First-principles data

Cu3Ni (100) (space group Pm-3m), NiCu termination above 2 Cu by r2SCAN -> workfunction 4.85 eV
O4SiZr (space group I4_1/amd), La–Al defect pair (La_Zr–Al_Si) by HSE06 -> E_bind for (Al_Si-La_Zr)^{-} from Al_Si^{0} + La_Zr^{-} (energy cost of separating the pair) 0.05 eV, E_bind for (Al_Si-La_Zr)^{2-} from Al_Si^{-} + La_Zr^{-} (energy cost of separating the pair) -0.43 eV
Ag2CdSiTe4 (space group I-42m), Si vacancy, optimal growth conditions for forming the defect by r2SCAN+rVV10 with HSE06 band edges (remark: further charges may be stable) -> defect formation energy of the -4 charge state for EF at the valence band edge 5.90 eV
GaN, vacancy-assisted diffusion of substitutional Ti on Ga sites, wurtzite, q=-2 by HSE06 (remark: this method missed its lab check) -> migration barrier in the (0 0 1) plane 2.36 eV
C20H10F2N2O2 (space group P-1), Cl incorporated on the F sublattice, at the chemical potentials of the host's decomposition phases by r2SCAN+rVV10 with HSE06 band edges -> energy of defect formation with the Fermi level at the gap centre 0.25 eV
BaNb2O6 (120) (space group Pbam), half a layer of BaO2 termination above O, from the bulk band edges by r2SCAN -> E_vac − E_VBM 5.99 eV
β-Ga2O3 (space group C2/m), Ti–Ge defect pair (Ti_Ga–Ge_Ga) by r2SCAN -> lowest obtained energy ΔE_min at 4.47 Å defect spacing and charge +2, measured from the closest-pair configuration -0.04 eV
Ca2O10Si2TiZr (space group P-1), P incorporated on the Si sublattice by HSE06 (remark: further charges may be stable) -> (+/0) defect level above the top of the valence band 4.00 eV, (+/0) defect level below the bottom of the conduction band 1.01 eV
Ba6GePd2 (space group Fmmm) by r2SCAN+rVV10 -> Ba–Pd nearest-neighbor distance 3.31 Å, Ba–Ge nearest-neighbor distance 3.35 Å
GeIn2Se4 (110) (space group C2/m), half a layer of Ge termination above Se, from the bulk band edges by r2SCAN+rVV10 -> E_vac − E_VBM 5.01 eV
AsAuSn (100) (space group C2), As termination above Sn by r2SCAN+rVV10 -> azimuthally averaged tensile surface stress 0.3 N/m
Ga2TeSe2 (space group I41md), interstitial Te, in the growth that favours it most by r2SCAN+rVV10 with HSE06 band edges (remark: further charges may be stable) -> defect formation energy of the +3 charge state for EF at the valence band edge 0.95 eV, defect formation energy of the +2 charge state for EF at the valence band edge 0.54 eV, defect formation energy of the +1 charge state for EF at the valence band edge 1.07 eV, defect formation energy of the 0 charge state for EF at the valence band edge 1.14 eV, defect formation energy of the -1 charge state for EF at the valence band edge 3.45 eV, defect formation energy of the -2 charge state for EF at the valence band edge 5.70 eV
double perovskite BaLaMn2O6 by r2SCAN+U -> formation energy from the elements -2.78 eV/atom
AsCd2Cl2 (space group P2_1/c), Cl vacancy, Wyckoff 4e, x = 0.42, y = 0.2, z = 0.92 by r2SCAN+rVV10 with HSE06 band edges -> (+/−) defect level above the top of the valence band 0.98 eV, (+/−) defect level below the bottom of the conduction band 0.92 eV
OZn (space group P6_3mc), P interstitial migration, wurtzite, q=+5 by r2SCAN (remark: r2SCAN's barrier changed by +0.45 eV from the smaller supercell to the larger, so it may not be converged in the cell's size; In r2SCAN another form that isn't compact lies up to 0.2 eV below the one that the barrier counts from) -> migration barrier in all three dimensions 2.78 eV
cubic GaSb, H–vacancy defect pair (H_i–V_Sb) by HSE06 (remark: v_Sb–H_i can rearrange into a lower defect; v_Sb can rearrange into a lower defect) -> E_bind for (V_Sb-H_i)^{2+} from V_Sb^{+} + H_i^{+} (energy cost of separating the pair) 1.46 eV
Ca2CdPt2 (101) (space group Immm), half a layer of Cd termination above Ca by r2SCAN -> azimuthally averaged tensile surface stress 1.4 N/m
kagome-staircase Ni3O8V2 (010), half a layer of O termination above NiVO2, from the bulk band edges by HSE06 -> EA 4.77 eV
Zr3Sn2Se8 (space group C2/m), Sn vacancy, in the growth that favours it most by r2SCAN+rVV10 with HSE06 band edges (remark: further charges may be stable) -> energy of defect formation with the Fermi level at the gap centre 0.26 eV
ordered In0.5Al0.5Sb (space group P-4m2) by r2SCAN+rVV10 with HSE06 band edges -> p-type doping limit above the VBM -0.57 eV, n-type doping limit below the CBM -0.13 eV
monoclinic AgS2Sb (31-2) (space group C2/c), 3 S termination above S, from the bulk band edges by HSE06 -> E_vac − E_VBM 5.97 eV
beta-MoO3 (space group P21/c), (102) surface, ending in O over MoO by r2SCAN -> lowest empty surface level below the bottom of the conduction band 0.13 eV, azimuthally averaged tensile surface stress 0.1 N/m
Ca2RhZn3 (01-12) (space group R-3m), 2 Zn termination above Ca by r2SCAN -> workfunction 3.45 eV
Bi2O11Ti4 (space group C2/c), O vacancy, 8f (0.18, 0.26, 0.72) by r2SCAN with HSE06 band edges (remark: further charges may be stable) -> (2+/0) defect level above the top of the valence band 2.68 eV, (2+/0) defect level below the bottom of the conduction band 0.91 eV